First-principles data

Task: estimate the DFT (r2SCAN) result for monoclinic Sn4Cu2Ba3 (C2/m).
Answer: elastic constant (C44) 24.4 GPa, elastic constant (C55) 26.6 GPa, elastic constant (C66) 23.3 GPa, elastic constant (C15) -4.7 GPa, elastic constant (C25) -7.2 GPa and elastic constant (C35) -7.6 GPa